DFT results

Task: estimate the DD-RSH-CAM result for C2 Ge1 Si1 in P-6m2 (under 4.5 GPa pressure).
Answer: calculated band gap 1.8 eV